DFT results

Ta3WMo2 (P4/mmm, tetragonal) by HSE12s (remark: without LO-TO splitting) => highest zone-center phonon 235 cm-1
In4Ga2P3As3 (P3m1), at 4 GPa by DFT-HSE06 => theoretical smallest direct gap 1.022 eV
Mg2TaN3 (C2/c) by DFT-r2SCAN => volume 12.2 Å³/atom
Ta2NbMo3C3 (P3m1) by DFT-PBEsol => volume 12.9 Å³/atom
CaNi2GaSi (I4mm, tetragonal) by DFT-PBEsol => lowest optical phonon at the zone centre (negative if imaginary) 120.4 cm⁻¹, resistivity from phonons at 300 K (in the basal plane) 14.52 μΩ cm, resistivity from phonons at 300 K (along c) 16.24 μΩ cm, electron-phonon coupling constant λ 0.357, electrons' mean free path at 300 K 7.216 nm
La2Rh (P-3m1, trigonal) by rev-vdW-DF2 => volume 32.4 Å³/atom
Cs2NaInBr2Cl4 (I4/mmm, tetragonal) by DFT-r2SCAN => mean electronic relative permittivity 2.865, long-wavelength refractive index (mean over directions) 1.692, birefringence (extraordinary less ordinary index) 0.026
Zr5Ta (P-62m, hexagonal) by DFT-r2SCAN (remark: doubtful: the cell is unstable against strain in DFT) => elastic constant C11 112.5 GPa, elastic constant C12 123.5 GPa, elastic constant C13 75.97 GPa, elastic constant C33 191.8 GPa, elastic constant C44 22.75 GPa